Crystal & System & Functional & Remark & Result \\
\hline
clean tungsten (110) surface & reaction Hf(MeCp)2Me(OMe) → C14H19HfO* + H* (by C-H scission; Hf(MeCp)2Me(OMe) = methoxo(methyl)bis(methylcyclopentadienyl)hafnium), surface cell area 1.13 nm² & r²SCAN+rVV10 & not checked against measurements & reaction energy before product desorption, relative to the separated reactants -3.99 eV \\
decomposition of surface-bound CH3I to surface-bound CH3 and iodine adatom on Ru(0001) & - & RPBE//rev-vdW-DF2 & not checked against measurements & reaction energy with each species adsorbed separately -1.63 eV \\
CH2C(CH)CH* dissociation to CH2CCH* + CH* over the Ru/Si-terminated CsCl-type RuSi(110) slab & - & RPBE//rev-vdW-DF2 & not checked against measurements & reaction energy with each species adsorbed separately 0.20 eV \\
the reaction CH2OH* → HCHO* + H* on Si-terminated TaSi2(10-12) & - & optB88-vdW//rev-vdW-DF2 & not checked against measurements; the surface itself rearranges & reaction energy with each species adsorbed separately -0.68 eV \\
(111) surface of aluminum carrying 8.2 F per nm² on the terrace & etch step *AlF + *F → AlF2(g) (the Al is an adatom, and takes F from the terrace), 1.10 nm² supercell & r²SCAN+rVV10 & not checked against measurements; the initial surface has a lower form & energy of reaction forming the adsorbed product, lowest-energy structure found -1.00 eV \\
reaction CH3NCH2O* + O* → CH3NCHO* + OH* on the Cu(111) surface & - & optB88-vdW//rev-vdW-DF2 & not checked against measurements & reaction energy with each species adsorbed separately -1.30 eV \\
dissociation of adsorbed TiHNCl into adsorbed TiNCl and H on the N/Ti-terminated TiN(100) surface & - & r²SCAN+rVV10//rev-vdW-DF2 & this method puts whole depositions too far uphill & reaction energy with each species adsorbed separately 1.12 eV \\
a-Al2O3 slab with 7.2 surface OH per nm² & reaction C5H9O2* + H2 → tBuCOOH + H* at a full inhibitor layer of pivalic acid (bound by tBuCOOH + OH* → C5H9O2* + H2O; 3.6 per nm²), surface cell area 1.11 nm² & optB88-vdW//r²SCAN+rVV10 & r2SCAN+rVV10 missed its lab check on layers' densities and losses; one patch of a glass that a learned potential made; the slab has a lower form & reaction energy before product desorption, relative to the separated reactants 0.99 eV; E(separated products) − E(separated reactants) 2.39 eV; desorption energy E_des of the gas-phase product 1.40 eV \\
(101)-oriented α-cristobalite SiO2 with 4.9 single surface silanol groups per square nanometer & etch step (*O)3SnF + HF(g) → (*O)2SnF2···*OH (HF adding across the Sn-O back bond; Sn in place of the reacting Si atom), cell area 1.63 nm² & HSE06-D3(BJ)//r²SCAN+rVV10 with a CCSD(T) cluster correction & not checked against measurements & product energy relative to the separated reactants -0.68 eV \\
wz-CoO(0001) with 5.7 bridging OH nm⁻², as a model of the native oxide on cobalt & reaction O-H* + HfCl4 → O-HfCl3* + HCl at a full inhibitor layer of acetic acid (bound by AcOH + OH* → C2H3O2* + H2O; 5.7 per nm²), less one molecule per cell,, surface cell area 1.40 nm² & optB88-vdW//r²SCAN+rVV10 & not checked against measurements; this method nearly closes the oxide's gap & E(separated products) − E(separated reactants) -0.53 eV \\
amorphous MgAl2O4 network & reaction Mg-O + H2O → Mg-OH + H-O of one molecule with one Mg-O bond, single typical site, bond length 2.2 Å, first shell of target Mg: 5 O, of leaving O: 2 Al and 2 Mg, angles to the bond at O: 90°, 95°, 106° & r²SCAN on r²SCAN+rVV10 geometries & the same calculation in r2SCAN+rVV10 missed its lab check on reaction energies; a learned potential made the glass; other bonds change too; the search is unsure in glasses with a metal & overall reaction energy from the free gas molecule and guest-free glass to the product (negative if downhill) 0.52 eV \\
AlH(CH3)I(ads) → AlHI(ads) + CH3(ads) on mixed-terminated (Al/Sc) Al3Sc(111) & - & r²SCAN+rVV10//rev-vdW-DF2 & this method puts whole depositions too far uphill & reaction energy with each species adsorbed separately 0.19 eV \\
elementary step CHCC* + * → CCC* + H* on Al3Ta(110) with Al termination & - & rev-vdW-DF2 & not checked against measurements & reaction energy with each species adsorbed separately 0.44 eV \\
CH3NCH2* decomposition to CH2NCH2* + H* over Mo/N-terminated β-Mo2N(001) & - & r²SCAN+rVV10//rev-vdW-DF2 & not checked against measurements; the program warned about an electronic state & reaction energy with each species adsorbed separately -0.15 eV \\
reaction CH2CHCH2* + O* → CH2CHCH* + OH* on the Rh(211) surface & - & RPBE//rev-vdW-DF2 & not checked against measurements & reaction energy with each species adsorbed separately 0.43 eV \\
Si(111) with one H on each top Si atom & etch step (*Si)GeHF2 → *SiH + GeF2(g) (GeF2 leaving), 1.15 nm² supercell & HSE06-D3(BJ)//r²SCAN+rVV10 & r2SCAN+rVV10 missed its lab check on desorption & ΔE to the separated products 0.87 eV; desorption energy of the product molecule 0.42 eV \\
decomposition of surface-bound CHCO to surface-bound CHC and oxygen adatom on Ir(211) & - & r²SCAN+rVV10//rev-vdW-DF2 & not checked against measurements & reaction energy with each species adsorbed separately -0.60 eV \\
a-HfO2 slab with 6.7 surface OH per nm² & reaction O-H* + HfCp2Cl2 → O-Hf(C5H5)2Cl* + HCl (HfCp2Cl2 = dichlorobis(cyclopentadienyl)hafnium) at a full inhibitor layer of butanethiol (bound by BuSH + OH* → C4H9S* + H2O; 3.3 per nm²), less one molecule per cell,, surface cell area 1.19 nm² & optB88-vdW//r²SCAN+rVV10 & not checked against measurements; one patch of a glass that a learned potential made & E(separated products) − E(separated reactants) -0.35 eV \\
elementary step SiCl3F* + * → SiCl2F* + Cl* on Mo5Si3(110) with Si termination & - & rev-vdW-DF2 & not checked against measurements & reaction energy with each species adsorbed separately -1.52 eV \\
surface reaction CoCl(ads) + H(ads) → Co(ads) + HCl(ads) on CoAl(110), Al/Co-terminated & - & rev-vdW-DF2 & this method puts whole depositions too far uphill; the program warned about an electronic state & reaction energy with each species adsorbed separately 1.99 eV \\
reaction Ir(cyclo[C(CHCH3)CHCHCHCH])(cod)* → Ir(cod)* + cyclo[C(CHCH3)CHCHCHCH]* on Si-terminated IrSi(011) (axes b < a < c) & cod: 1,5-cyclooctadiene & rev-vdW-DF2 & this method puts whole depositions too far uphill & reaction energy with each species adsorbed separately -1.12 eV \\
dissociation of adsorbed N2 into 2 adsorbed N atoms on Mo(110) & - & RPBE//rev-vdW-DF2 & not checked against measurements & reaction energy with each species adsorbed separately -2.01 eV \\
H atom transfer from adsorbed CHNH2 to the Si-terminated (112) surface of tetragonal MoSi2, leaving CNH2* & - & RPBE//rev-vdW-DF2 & not checked against measurements; the surface itself rearranges & reaction energy with each species adsorbed separately -0.19 eV \\
dissociation of cyclic CH(SiCl3)CHCHCHCH* into (Cp)* + SiCl3* on Co/Si-terminated CoSi2(110) & - & optB88-vdW//rev-vdW-DF2 & not checked against measurements & reaction energy with each species adsorbed separately -0.39 eV \\
decomposition of surface-bound CHC to surface-bound C2 and hydrogen adatom on Co(0001) & - & r²SCAN+rVV10//rev-vdW-DF2 & not checked against measurements & reaction energy with each species adsorbed separately 0.34 eV \\
the reaction NbHCp2* → NbCp2* + H* on Si-terminated NbSi2(10-12) & - & RPBE//rev-vdW-DF2 & this method puts whole depositions too far uphill & reaction energy with each species adsorbed separately 0.28 eV \\
amorphous WO3 with 4.1 OH/nm² (model of the native oxide on W) & reaction [C4H10O3P]* + Ru(tmm)(CO)3 → [C4H10O3P]Ru(tmm)(CO)2* + CO (Ru(tmm)(CO)3 = tricarbonyl(trimethylenemethane)ruthenium) at a full inhibitor layer of butylphosphonic acid (bound by BuPO3H2 + OH* → PC4H10O3* + H2O; 1.4 per nm²), surface cell area 1.46 nm² & r²SCAN+rVV10 & not checked against measurements; a structure isn't fully relaxed; its electronic state is in doubt; may be too low, as electrons probably enter the slab's coarsely sampled conduction band; one patch of a glass that a learned potential made & E(separated products) − E(separated reactants) 1.24 eV \\
the reaction SiCl2CH2CHCH2* → CH2CHCH2* + SiCl2* on Si-terminated PtSi(011) (axes b < a < c) & - & optB88-vdW//rev-vdW-DF2 & not checked against measurements & reaction energy with each species adsorbed separately 0.28 eV \\
the reaction C2H5* → CH3* + CH2* on Si-terminated C54-TiSi2(111) & - & rev-vdW-DF2 & not checked against measurements & reaction energy with each species adsorbed separately 0.29 eV \\
surface reaction Al(CH3)3_ads → Al(CH3)2_ads + CH3_ads on RuAl(100), Al termination & - & optB88-vdW//rev-vdW-DF2 & this method puts whole depositions too far uphill & reaction energy with each species adsorbed separately 0.37 eV \\
the reaction CpH* → (Cp)* + H* on Al/Rh-terminated RhAl(110) & - & RPBE//rev-vdW-DF2 & not checked against measurements & reaction energy with each species adsorbed separately 0.08 eV \\
Si0.5Ge0.5(100)(2×1) with one Cl per dimer atom & etch step (*Si)2(*SiCl)GeCl + Cl(g) → Ge-Cl-Si, with the radical bridging the two atoms whose bond has parted (Cl• breaking the Ge-Si dimer bond, from the Ge side), bonded neighbors of one Ge in the initial state: Cl (2.16 Å), Si (2.40 Å), Si (2.41 Å), Si (2.46 Å), lateral cell area 1.22 nm² & RPBE//r²SCAN+rVV10 & not checked against measurements; its electronic state is in doubt; one random arrangement of the alloy; other bonds change too; without the halogen atom's spin-orbit coupling & reaction energy relative to the separated reactants -0.63 eV \\